Simulation summary

| Formula | Symmetry | Functional | Result |
|---|---|---|---|
| tin germanide SnGe | F-43m | DFT-r2SCAN | interband ε2 (0.5 eV) 3.5; interband ε2 (0.75 eV) 4.0; interband ε2 (1 eV) 5.3; interband ε2 (1.25 eV) 9.0; interband ε2 (1.5 eV) 21; interband ε2 (2 eV) 16 |
| In5Ga6Sn intermetallic | C2/m | DFT-r2SCAN | interband ε2 (0.5 eV) 120; interband ε2 (0.75 eV) 68; interband ε2 (1 eV) 54; interband ε2 (1.25 eV) 52; interband ε2 (1.5 eV) 38; interband ε2 (2 eV) 20 |
| niobium technetium silicide NbTcSi | P-62m | DFT-r2SCAN | interband ε2 (0.5 eV) 55; interband ε2 (0.75 eV) 43; interband ε2 (1 eV) 31; interband ε2 (1.25 eV) 19; interband ε2 (1.5 eV) 17; interband ε2 (2 eV) 32 |
| calcium copper silicide Ca3CuSi3 | C2/m | DFT-r2SCAN | interband ε2 (3 eV) 14; interband ε2 (5 eV) 7.5 |